Simulation summary

Q: What does HSE06 with spin–orbit coupling give for conduction-band electrons in PbOHBr in Pnma?
A: The maximum PF/τ at 300 K is 10 ×10¹⁰ W/(m K² s), the maximum PF/τ at 600 K is 21 ×10¹⁰ W/(m K² s) and the maximum PF/τ at 900 K is 30 ×10¹⁰ W/(m K² s).

Task: estimate the r2SCAN result for mu-Ni6Nb7.
Answer: mean on-site force constant Φ_ii of Nb 162 N/m and mean on-site force constant Φ_ii of Ni 151 N/m

Q: What does HSE06 with spin–orbit coupling give for electrons in K2S5 in P212121?
A: The maximum PF/τ at 300 K is 7.7 ×10¹⁰ W/(m K² s), the maximum PF/τ at 600 K is 15 ×10¹⁰ W/(m K² s) and the maximum PF/τ at 900 K is 19 ×10¹⁰ W/(m K² s).

Task: estimate the r2SCAN result for Sn2Na4Si3O12 in R-3c.
Answer: mean on-site force constant Φ_ii of Na 44 N/m, mean on-site force constant Φ_ii of Sn 475 N/m, mean on-site force constant Φ_ii of Si 744 N/m and mean on-site force constant Φ_ii of O 302 N/m

Q: What does r²SCAN with spin–orbit coupling give for conduction-band electrons in Sn2CaO4 in Imma?
A: The maximum PF/τ at 300 K with a Seebeck coefficient of at least 100 μV/K in magnitude is 12 ×10¹⁰ W/(m K² s).

Task: estimate the HSE06 result for O 1s in SiO2 in Ibam.
Answer: binding energy with respect to the top of the valence band 527.97 eV

Q: What does r²SCAN and r²SCAN+rVV10 give for BeCd4Se5 in I-4?
A: The frequency of the highest polar LO mode is 462 cm-1.

Task: estimate the HSE06 with spin–orbit coupling result for hole carriers in SrLiAs in Pnma.
Answer: Seebeck coefficient at 600 K and a carrier concentration of 1e+18 cm⁻³ 522 uV/K, Seebeck coefficient at 600 K and a carrier concentration of 1e+19 cm⁻³ 328 uV/K, Seebeck coefficient at 600 K and a carrier concentration of 1e+20 cm⁻³ 162 uV/K and Seebeck coefficient at 600 K and a carrier concentration of 1e+21 cm⁻³ 64 uV/K

Q: What does r2SCAN give for HfCuKS3 in Cmcm?
A: The one-dimensional r.m.s. amplitude of vibration of potassium atoms at 0 K is 0.066 angstrom, the one-dimensional r.m.s. amplitude of vibration of copper atoms at 0 K is 0.050 angstrom, the one-dimensional r.m.s. amplitude of vibration of hafnium atoms at 0 K is 0.034 angstrom and the one-dimensional r.m.s. amplitude of vibration of sulfur atoms at 0 K is 0.050 angstrom.

Q: What does r2SCAN give for SnMgSr2O5 in Cmc21 (remark: signs depend on the cell's orientation)?
A: The second-order NLO tensor element d32 is 2.18 pm/V, the second-order NLO tensor element d31 is -0.95 pm/V and the second-order NLO tensor element d33 is -0.19 pm/V.

Task: estimate the HSE06 result for SnGeO4 in I41md.
Answer: high-frequency dielectric constant ε_∞ 3.94, index of refraction 1.99, birefringence Δn 0.089, below-gap reflectance 0.109 and α_e 7.60 Å³ per formula unit

Q: What does r²SCAN and HSE06 give for Eu3RbF10 in Fm-3m?
A: The high-frequency dielectric constant ε_∞ is 2.38, the lattice contribution to the static dielectric constant is 7.08, the index of refraction is 1.54, the birefringence Δn is 0.000, the below-gap reflectance is 0.046 and the α_e is 15.6 Å³ per formula unit.